First-principles data

hexagonal AlCuSc (P$\bar{6}$2m, No. 189); DFT-r2SCAN; Al quadrupolar coupling magnitude: 3.49 MHz; max. NQR freq. (Al): 0.935 MHz
ScNi9In2 (R-3m); DFT-r2SCAN; In quadrupolar coupling magnitude: 47.1 MHz; max. NQR freq. (In): 7.85 MHz